DFT results

When ScYN2 (P4/mmm, #123) is calculated with DFT-PBEsol (remark: doubtful: the cell and its end members may not have kept one structure), the E_mix (ref. ScN and YN, both Fm-3m) is 87.75 meV atom⁻¹.